DFT results

otherwise H-covered Si(001)-2×1, reaction B(CH3)3(g) → B(CH3)2* + CH3* (dissociative adsorption) at the two atoms of one dimer (bare Si and bare Si), 2.36 nm² cell by r²SCAN+rVV10 -> zero-point correction to the activation barrier (from the adsorbed state) -0.02 eV, zero-point correction to the transition-state energy (relative to the separated reactants) 0.02 eV, zero-point correction to the adsorption energy before reaction 0.04 eV, zero-point correction to the reaction energy (from the separated reactants to the product) 0.03 eV
hydrogen-covered germanium (110) surface, reaction GeH4(g) + H* → GeH3* + H2(g) (exchange with a surface group; the molecule's Ge atom gives one of its own H atoms to the leaving group, and takes the surface's) at a surface Ge atom, 1.36 nm² simulation cell by r²SCAN+rVV10 (remark: the saddle covers only part of the step) -> zero-point correction to the activation barrier (from the adsorbed state) -0.12 eV, zero-point correction to the transition-state energy (relative to the separated reactants) -0.09 eV
a-SiO₂ surface with OH coverage of 4.1 nm⁻², etch step (*O)SiCl3 + HF(g) → *OH + SiCl3F(g) (HF breaking the last Si-O back bond; once the site has reacted with 2 HCl), cleavage of the 1.61 Å bond of the Si initially coordinated by O at 1.61 Å and Cl at 2.01, 2.03 and 2.04 Å, cell area 1.45 nm² by r²SCAN+rVV10 (remark: one patch of a glass that a learned potential made; one site of one small amorphous model; the surface is metastable, as it has a lower form) -> zero-point correction to the activation barrier (from the adsorbed state) -0.09 eV, zero-point correction to the transition-state energy (relative to the separated reactants) 0.00 eV, zero-point correction to the adsorption energy before reaction 0.08 eV, zero-point correction to the reaction energy (from the separated reactants to the separated products) 0.08 eV
hydroxylated monoclinic ZrO₂(001) with 7.5 bridging OH/nm², reaction O-H* + O-HfCl3* → (O)2HfCl2* + HCl (later ligand exchange; following O-H* + HfCl4 → O-HfCl3* + HCl; the grafted Hf is bonded to two O and one OH of the surface), 1.07 nm² simulation cell by r²SCAN+rVV10 (remark: the saddle may be that of another motion) -> zero-point correction to the activation barrier -0.10 eV
Pt(111) with 0.9 F/nm² on the terrace, etch step *PtF3 + *F → PtF4(g) (the Pt is an adatom, and takes F from the terrace), in-plane supercell area: 1.07 nm2 by r²SCAN+rVV10 (remark: its electronic state is in doubt) -> zero-point correction to the activation barrier -0.01 eV
HfF₄ in the amorphous phase, ligand transfer F* + Al(CH3)3 → CH3* + AlF(CH3)2, which hands CH3 to a top Hf atom (originally bonded to 6 F), in-plane supercell area: 1.39 nm2 by r²SCAN+rVV10 (remark: one site of one small amorphous model) -> zero-point correction to the activation barrier (from the adsorbed state) -0.02 eV, zero-point correction to the transition-state energy (relative to the separated reactants) 0.09 eV, zero-point correction to the adsorption energy before reaction 0.11 eV, zero-point correction to the reaction energy (from the separated reactants to the separated products) -0.01 eV
Mo(110) at zero adsorbate coverage, etch step SF6(g) → 4 F (each on 3 Mo) + SF2 (on 2 Mo) (SF6 breaking its S-F bond), in-plane supercell area: 1.12 nm2 by r²SCAN+rVV10 -> zero-point correction to the activation barrier (from the adsorbed state) -0.09 eV, zero-point correction to the transition-state energy (relative to the separated reactants) -0.09 eV, zero-point correction to the adsorption energy before reaction 0 eV, zero-point correction to the reaction energy (from the separated reactants to the product) -0.19 eV
Si0.5Ge0.5(100), with OH on each dimer's Si and H on its Ge, on alternate sides of the row, etch step (*Ge)2(*GeH)Si(OH) + HF(g) → (*Ge)2(*GeH)SiF + H2O(g) (HF replacing OH), at the Si that starts bonded to O at 1.66, Ge at 2.39, Ge at 2.39 and Ge at 2.46 Å, whose 1.66 Å bond breaks, 1.22 nm² cell by r²SCAN+rVV10 (remark: one random arrangement of the alloy) -> zero-point correction to the activation barrier (from the adsorbed state) -0.02 eV, zero-point correction to the transition-state energy (relative to the separated reactants) 0.07 eV, zero-point correction to the adsorption energy before reaction 0.08 eV, zero-point correction to the reaction energy (from the separated reactants to the separated products) 0.03 eV